Crystal, Case, Functional, Remark, "O 1s chemical shift in binding energy, referenced to the average of all O sites in the defect-free film [eV]"
low-density a-InGaZnO4 (ρ = 4.75 g/cm³), "O atom (neighbours Ga at 1.77 Å (which has 4 O), Zn at 2.03 Å (4 O), In at 2.14 Å (5 O)), defect-free, melt-quenched sample 3", r2SCAN ΔSCF, not checked against measurements; a learned potential made the glass, -0.08